Crystal & Space group & System & Functional & Remark & Result \\
\hline
Tl$_2$NbIO$_6$ & R3m & - & PBEsol & - & direction-averaged optical dielectric constant 6.103; isotropically averaged refractive index n(λ → ∞) 2.470; extraordinary minus ordinary refractive index -0.218 \\
CsLiCdSe$_2$ & I$\bar{4}$m2 & - & PBEsol & - & C$_{13}$ 14.33 GPa; C$_{33}$ 35.81 GPa; C$_{44}$ 13.00 GPa; VRH Poisson's ratio 0.245; speed of sound (longitudinal, polycrystalline) 3.008 km/s; isotropic aggregate V$_S$ 1.749 km/s \\
Mg$_3$Sr$_3$As$_4$P$_2$ & P$\bar{6}$2m & - & MACE-MPA-0 (machine-learned potential) & - & lowest Γ-point phonon frequency excluding acoustic modes (imaginary reported as negative) 71.86 cm^-1 \\
Ga$_2$BP$_3$ & Cmc2$_1$ & - & PET-OMAD-S (machine-learned potential) & - & volume 16.7 A^3/atom \\
HfZrSnS$_6$ & R3 & P = 0.5 GPa & r2SCAN+D3(BJ) & - & (V − V$_0$)/V$_0$ -1.684 % \\
Rb$_3$YBr$_6$ & R$\bar{3}$ & - & HSE03 & - & lowest Γ-point phonon frequency excluding acoustic modes (imaginary reported as negative) 33.46 cm^-1 \\
YPd2Ga & P63/mmc & at 9 GPa & CHGNet 0.3.0 (machine-learned potential) & - & volume 17.6 A^3/atom \\
ordered Hf$_{0.5}$Ti$_{0.5}$Au & P4mm & P = 2.5 GPa & mBEEF & - & volume 17.3 A^3/atom \\
Sr$_2$ScTaO$_6$ & I4/m & - & PBEsol & - & volume 12.9 A^3/atom \\
CSi5 & C2/m & - & PBEsol & - & computed energy band gap 0.00 eV \\
W2GaC & P63/mmc & at 6 GPa & MACE-MPA-0 (machine-learned potential) & - & lowest Γ-point phonon frequency excluding acoustic modes (imaginary reported as negative) 58.26 cm^-1 \\
Na$_2$Li$_2$HfO$_4$ & C2/m & - & RPA@r2SCAN & - & heat of formation -2.57 eV atom⁻¹ \\
Al$_5$InAs$_6$ & P$\bar{3}$1m & uniaxial ε_[1$\bar{1}$00] = -3%, ε$_⊥$ = 0 & SCAN & - & density of states N(E) averaged over approximately E$_F$ ± 0.4 eV 0.263 states/eV per atom \\
Fr$_2$RbBiH$_2$F$_4$ & I4/mmm & - & PBEsol & - & lowest Γ-point phonon frequency excluding acoustic modes (imaginary reported as negative) -149.9 cm^-1; direction-averaged optical dielectric constant 3.157; isotropically averaged refractive index n(λ → ∞) 1.777; extraordinary minus ordinary refractive index 0.243 \\
IrPtAl$_2$ & P4/mmm & - & WC & - & density of states N(E) averaged over approximately E$_F$ ± 0.2 eV 0.210 states/eV per atom; average band velocity magnitude at E$_F$ 10.04 10⁵ m/s \\
Na$_2$PtF$_6$ & Fm$\bar{3}$m & - & vdW-DF2 & - & B$_0$ 40 GPa \\
Si$_2$CGe & P3m1 & +2.4% (0001) biaxial strain & HSE06 & - & computed energy band gap 0.00 eV \\
NbNi2Si2 & I4/mmm & - & HSE06 & - & computed energy band gap 0.00 eV \\
SrO$_2$ & Cmcm & uniaxially strained by -2% along [100] & r²SCAN & - & energy relative to the unstrained structure 0.229 meV atom⁻¹; tension-positive uniaxial stress -0.207 GPa \\
CaPd$_2$PAs & I4mm & - & MACE-MPA-0 (machine-learned potential) & - & heat of formation -0.79 eV atom⁻¹ \\
CaS$_2$ & C2/c & - & r²SCAN & - & unit-cell parameter a 8.841 Å; lattice parameter b 4.348 Å; c 8.016 Å; density 2.582 g/cm3; ⟨d$_{NN}$⟩ 2.370 Å; conventional unit cell angle β 119.5 ° \\
ordered Mg$_{0.2}$Hg$_{0.4}$Zn$_{0.4}$Te & Imm2 & - & PBEsol & - & volume 31.5 A^3/atom \\
V$_3$S$_2$ & I4/mmm & P = 6 GPa & r2SCAN+rVV10 & - & density of states N(E) averaged over approximately E$_F$ ± 0.2 eV 0.628 states/eV per atom \\
Nb2Co3Cu & R-3m & - & PBEsol & without LO-TO splitting & maximum zone-center phonon frequency (no LO-TO splitting) 388 cm^-1 \\